Computed values

| formula | space group | case | functional | remark | result |
|---|---|---|---|---|---|
| hexagonal La2O3 | P-3m1 | vanadium incorporated on the La sublattice, net spin 3 μB at charge -1 and 4 μB at charge -2, in a metastable form at charge -1 | HISS | it has rearranged away from the named sites; a real capture probably passes through an excited state; such barriers missed their lab check, and real ones can be far lower | classical capture barrier from the configuration-coordinate curves (electron capture at charge -1) 0.11 eV; Marcus capture barrier (electron capture at charge -1) 0.11 eV |
| alpha-As2Te3 | - | vanadium incorporated on the As sublattice, on the 4i site with 6 Te neighbours at a mean 2.87 Å, with the pure elements as reservoirs | hybrid DFT (HSE06) | a hybrid suits this metal reservoir poorly; not checked against measurements | formation energy with Fermi level in mid gap -2.08 eV; most stable charge with Fermi level in mid gap 0.00 e; formation energy with Fermi level at valence band top (charge 0) -2.08 eV; formation energy with Fermi level at valence band top (charge -1) -1.71 eV |
| amorphous In-Ga oxide (In:Ga = 1:1) | - | O atom (neighbours Ga at 1.92 Å (which has 5 O), Ga at 1.99 Å (6 O), Ga at 2.11 Å (5 O), In at 2.30 Å (4 O); 3.49 Å from the defect) at an O vacancy holding one H (charge 0; as H on metal; the missing O was bonded to 1 In and 2 Ga; nearest metals Ga at 2.0 Å, Ga at 2.3 Å, In at 2.4 Å, In at 2.7 Å and In at 3.5 Å) | HSE06 on r2SCAN geometries | a learned potential made the glass; this form is never the stable one in HSE06 | net s spin on the atom (in its PAW sphere) 0.006 electrons; net p spin on the atom (in its PAW sphere) 0.065 electrons |
| clean (110) surface of tungsten | - | C atom (bonded to H and 2 C, and to 2 W of the surface) of intact adsorbed ZrCp(NMe2)3, coverage 0.88 per nm² | r2SCAN on r2SCAN+rVV10 geometries | partly dissociated, with a bond stretched by over 18% | Bader charge of C (ground state) -0.28 e; Bader charge of C (with the core hole, counting its charge) -1.20 e; adsorbate's gain of Bader electrons with the core hole (which overstates the charge transfer) 0.83 |
| V atom at the [1-100]-axis symmetric tilt grain boundary on the (11-22) plane of hcp Ru | - | one solute atom per 0.95 nm² | DFT (r2SCAN) | this method missed its lab check | segregation energy from a substitutional site in bulk Ru (negative if bound) (most stable site) -0.11 eV |
| Al(CH3)2Cl* dissociation to Al(CH3)2* and Cl* on the Al/Rh-terminated RhAl(110) surface at a preadsorbed CH3 coverage of 7.9 nm⁻² | - | 1.01 nm² cell | rev-vdW-DF2 | this method missed its lab check on clean surfaces' barriers; the saddle has no imaginary mode on a rigid slab; the layer rearranges into a higher form than its reference, and a lower one may exist | activation barrier from the adsorbed reactant 2.40 eV; energy of the transition state relative to the gas-phase reactant 1.80 eV |
| I-for-H exchanged 4H-SiC(0001) (3.1 per nm²) starting from one H on every top Si | - | removal of one surface atom as SiI(g), 0.98 nm² cell | RPBE//r2SCAN+rVV10 | not checked against measurements; an upper bound; on the hexagonally stacked one of this polytype's two terraces | removal energy (at the easiest site found, with any ligands taken from the surface) 7.86 eV |
| amorphous-phase ZnSnO3 | - | reaction Sn-O + NH3 → Sn-NH2 + H-O of one molecule with one Sn-O bond, at one 2.03 Å bond picked as typical, with the attacked Sn bonded to 6 O, and the leaving O to 1 Zn and 2 Sn at angles of 106° and 128° to the bond | rev-vdW-DF2 on r2SCAN+rVV10 geometries | barely checked against measurements; a learned potential made the glass; other bonds change too; probably about 0.2 eV too low, to judge by coupled cluster on molecules; the search is unsure in glasses with a metal; includes the molecule's move from another atom, where it may react more easily; a higher saddle may lie on the way | activation barrier (from the molecule's lowest state beside the bond) 1.19 eV |
| C49-TiSi2(021), Si termination, with F in a subsurface interstitial site | - | axes a < c < b, the most weakly bound atom of an adsorbed layer of 4.9 F atoms/nm² (4 per cell), with the others left on the surface, most stable site up to 2.37 Å deep | rev-vdW-DF2 | this method missed its lab check on pure metals; the real surface would probably be partly covered by its own adatoms; metastable, as a structure with a displaced host atom lies over 1 eV lower | energy relative to F on the surface 3.78 eV |
| MoC | P-6m2 | (10-10) face, WC-type structure, 17.7 Å slab, with a stepped cut in a cell of 5.64 × 5.82 Å, on one of the slab's two faces, for the Mo atom 0.67 Å below the outermost atom | DFT (r2SCAN) | - | Bader charge 1.29 e; shortest Mo-C distance 2.054 Å |
| Al2SbAs | P-4m2 | point defect P_i, an ordered alloy | DD-RSH-CAM | - | distance from the P atom to its nearest neighbour, Al (charge +1) 2.26 Å; distance from the P atom to its nearest neighbour, As (charge 0) 2.22 Å; distance from the P atom to its nearest neighbour, Al (charge -1) 2.30 Å |
| cubic diamond (C) | - | S_C–S_C complex, charge -1, spin 1/2, about Cs symmetry, nucleus: C with 3 C at 1.52 to 1.55 Å and 1 S at 2.10 Å, 2.1 Å from the atom with the most spin | hybrid DFT (HSE06) | - | isotropic ¹³C hyperfine coupling a 85.8 MHz; axial ¹³C hyperfine coupling b (A∥ = a + 2b) 13.1 MHz; net spin on the atom (in its Voronoi cell) 0.113 electrons; net s spin on the atom (in its PAW sphere) 0.014 electrons; net p spin on the atom (in its PAW sphere) 0.072 electrons |